We ran r2SCAN meta-GGA on a (0001)-oriented HfPt₅ surface (No. 189) and found that its specific surface energy is 1.79 J m⁻².
When a (100)-oriented MgBe₂O₃ surface (No. 36) is calculated with r2SCAN meta-GGA, the specific surface energy is 1.41 J m⁻².
When a (001)-oriented La₂RuTl surface (No. 59) is calculated with r²SCAN+rVV10, the specific surface energy is 0.66 J m⁻².
When a (111)-oriented Ba₂Pd₂Al surface (No. 43) is calculated with r2SCAN meta-GGA, the specific surface energy is 0.59 J m⁻².
When the (100) surface of AuIn2 (Fm-3m) is calculated with r²SCAN+rVV10, the specific surface energy is 0.97 J m⁻².
We ran r²SCAN+rVV10 on a (001)-oriented KAcRh₄As₄ surface (No. 123) (different surface termination) and found that its specific surface energy is 0.66 J m⁻².
When a (111)-oriented BaAl₂ surface (No. 227) (different surface termination) is calculated with r2SCAN meta-GGA, the specific surface energy is 0.62 J m⁻².
When the (101̄1) facet of platinum monoboride (PtB) (No. 194) is calculated with r²SCAN+rVV10, the specific surface energy is 0.65 J m⁻².
When the (001) surface of BaYPt2 (Pmmn) is calculated with r2SCAN meta-GGA, the specific surface energy is 0.23 J m⁻².
When a (12̄0)-oriented Cs₄LiSiO₄ surface (No. 2) is calculated with DFT (PBE), the specific surface energy is 0.06 J m⁻².
We ran r2SCAN meta-GGA on a (011)-oriented wolframite-type gallium tantalate surface and found that its specific surface energy is 1.16 J m⁻².
We ran r²SCAN+rVV10 on a (110)-oriented PbCu₂O₂ surface (No. 15) (different surface termination) (remark: may be polar) and found that its specific surface energy is 0.91 J m⁻².
When the (210) surface of LiCaPtSb (F-43m) is calculated with r2SCAN meta-GGA, the specific surface energy is 0.57 J m⁻².
When the (001) surface of Hf4RuHg (P4/mmm) is calculated with r²SCAN+rVV10, the specific surface energy is 1.77 J m⁻².
We ran r2SCAN meta-GGA on a (110)-oriented TiNb surface (No. 221) and found that its specific surface energy is 2.02 J m⁻².
We ran DFT (PBE) on a (011̄5)-oriented HgInAsSe surface (No. 160) and found that its specific surface energy is 0.35 J m⁻².
We ran r2SCAN meta-GGA on a (010)-oriented KNb₂Se₄ surface (No. 25) and found that its specific surface energy is 0.33 J m⁻².
We ran r2SCAN meta-GGA on a (110)-oriented Ba₂Pd₂Sn surface (No. 15) and found that its specific surface energy is 0.57 J m⁻².
When the (112) surface of ZrGa3 (I4/mmm) is calculated with r2SCAN meta-GGA, the specific surface energy is 1.32 J m⁻².
When the (100) surface of CuPt6S14 (P-1) is calculated with r2SCAN meta-GGA, the specific surface energy is 0.04 J m⁻².
When a (010)-oriented Ir₂Si surface (No. 62) is calculated with r2SCAN meta-GGA, the specific surface energy is 2.42 J m⁻².
When a (110)-oriented AcAlN₂ surface (No. 64) is calculated with r²SCAN+rVV10, the specific surface energy is 1.48 J m⁻².
We ran DFT (PBE) on the (001) surface of BaY4In5 (P4/mmm) (another cut) and found that its specific surface energy is 0.69 J m⁻².
We ran r2SCAN meta-GGA on a (010)-oriented YTaON₂ surface (No. 9) and found that its specific surface energy is 1.65 J m⁻².
When a (21̄1̄3)-oriented Al₃IrO₆ surface (No. 146) is calculated with r2SCAN meta-GGA (remark: may be polar), the specific surface energy is 2.07 J m⁻².
When a (010)-oriented Nb₂Sn₅ surface (No. 12) (different surface termination) is calculated with r²SCAN+rVV10, the specific surface energy is 0.75 J m⁻².
We ran r2SCAN meta-GGA on a (0001)-oriented ScCu₂TlP₂ surface (No. 164) and found that its specific surface energy is 0.24 J m⁻².
We ran r2SCAN meta-GGA on a (112)-oriented TbIrSi₃ surface (No. 107) and found that its specific surface energy is 1.41 J m⁻².
We ran r2SCAN meta-GGA on a (213)-oriented ordered Zr₀.₅Ti₀.₅O₂ surface (No. 119) and found that its specific surface energy is 1.05 J m⁻².
We ran DFT (PBE) on the (331) surface of LaScAg2 (Fm-3m) and found that its specific surface energy is 0.90 J m⁻².
We ran r²SCAN+rVV10 on a (001)-oriented LaLuSi surface (No. 139) and found that its specific surface energy is 0.81 J m⁻².
When a (0001)-oriented BaLu₂Rh₆ surface (No. 164) (different surface termination) is calculated with DFT (PBE), the specific surface energy is 0.58 J m⁻².